DFT results

BaUSi<sub>2</sub>O<sub>8</sub> (Cmcm) by r2SCAN shifted to the HSE06 gap => refractive index at 589 nm (along a) 1.72, refractive index at 589 nm (along b) 1.81, refractive index at 589 nm (along c) 1.72
CsSrSbCl6 (P312) by r2SCAN+rVV10 shifted to the HSE06 gap => refractive index at 589 nm (across c) 1.82, refractive index at 589 nm (along c) 1.80
AgCd<sub>3</sub>Zr<sub>3</sub>F<sub>20</sub> (P6<sub>3</sub>/m) by r2SCAN shifted to the HSE06 gap => refractive index at 589 nm (across c) 1.53, refractive index at 589 nm (along c) 2.14
SrScNpO<sub>6</sub> (P-31c) by r2SCAN shifted to the HSE06 gap => refractive index at 589 nm (across c) 2.15, refractive index at 589 nm (along c) 1.97
V2SiO5 (Fddd) by r2SCAN+U shifted to the HSE06 gap => refractive index at 589 nm (along a) 2.06, refractive index at 589 nm (along b) 1.97, refractive index at 589 nm (along c) 1.95
Cu<sub>2</sub>ZnSiSe<sub>4</sub> (copper zinc silicon selenide) (Pmn2<sub>1</sub>) by r2SCAN shifted to the HSE06 gap => refractive index at 589 nm (along a) 2.84, refractive index at 589 nm (along b) 3.03, refractive index at 589 nm (along c) 3.04
TlCl<sub>3</sub> (thallium(III) chloride) (C2/m) by r2SCAN+rVV10 shifted to the HSE06 gap => refractive index at 589 nm (at 39° from c) 2.05, refractive index at 589 nm (at 19° from a) 2.07, refractive index at 589 nm (along b) 2.07
CaSiF6·2H2O (P2_1/c, monoclinic) by r2SCAN shifted to the HSE06 gap => refractive index at 589 nm (at 10° from a) 1.42, refractive index at 589 nm (along b) 1.42, refractive index at 589 nm (at 11° from c) 1.43
PbZrS<sub>3</sub> (Pnma) by r2SCAN shifted to the HSE06 gap => refractive index at 589 nm (along a) 3.19, refractive index at 589 nm (along b) 3.30, refractive index at 589 nm (along c) 3.11
ReH<sub>2</sub>Br<sub>6</sub> (P2<sub>1</sub>/c) by r2SCAN+rVV10 shifted to the HSE06 gap => refractive index at 589 nm (along b) 2.20, refractive index at 589 nm (at 53° from c) 2.25, refractive index at 589 nm (at 27° from a) 2.69
Ra<sub>2</sub>PoF<sub>2</sub> (I4/mmm) by r2SCAN shifted to the HSE06 gap+SOC => refractive index at 589 nm (across c) 2.56, refractive index at 589 nm (along c) 2.29
TbCuS<sub>2</sub> (P2<sub>1</sub>/c) by r2SCAN shifted to the HSE06 gap => refractive index at 589 nm (along a) 2.99, refractive index at 589 nm (along b) 3.14, refractive index at 589 nm (perpendicular to the ab plane) 3.16